We ran HSE06 on r2SCAN+rVV10 geometries on (Sc, P):HfO2, antipolar orthorhombic Pbca, Sc/(all cations) = 6.25%, P/(all cations) = 6.25% (stress-free, one quasi-random Hf28Sc2P2O64 cell) (remark: not checked against measurements) and found that its highest filled level relative to the polar Pca21 phase's (aligned at the anions) is 0.20 eV and its lowest empty level relative to the polar Pca21 phase's (aligned at the anions) is -0.28 eV. We ran RPBE + harmonic transition-state theory on rescaled r2SCAN geometries and vibrations on helium hopping between interstitial positions in cubic ZrN [Fm-3m] (under 1 bar of He, as if the solution stayed dilute and no compound formed) (remark: not checked against measurements) and found that its log10 of the permeability in atoms/(m s) (100 °C) is -53.8, its log10 of the permeability in atoms/(m s) (400 °C) is -22.6 and its log10 of the permeability in atoms/(m s) (800 °C) is -8.2. When the barium–tantalum complex (Ba_Hf–Ta_Hf) in baddeleyite-type HfO2 (net spin 1 μB at charge +2 and 0 μB at charge +1) is calculated with HISS (remark: such values missed their lab check), the emission width at 0 K (electron capture at charge +2) is 0.58 eV. We ran PBE0-D3(BJ)/SMD//B3LYP-D4 on Si-F bond breaking on halogen-etched silicon with H2O as the attacking species (Si(SiH3)3-F cluster, aq.) (no further explicit waters, etchant at 1 mol/L, direct path with no adduct) (remark: this method missed its lab check) and found that its Gibbs energy barrier at 25 °C (largest rise from the reactants or any minimum reached first) is 130.2 kJ/mol and its log10 of the Eyring rate per bond in s⁻¹ (25 °C, in pure water) is -10.0.